DFT results

| crystal | symmetry | theory | a-axis electron effective mass [m0] | c-axis electron effective mass [m0] | electron effective mass me* along the b direction [m0] |
|---|---|---|---|---|---|
| Eu1 In2 S2 Se2 | Cccm | r2SCAN+rVV10 | 0.20 | 0.56 | 0.84 |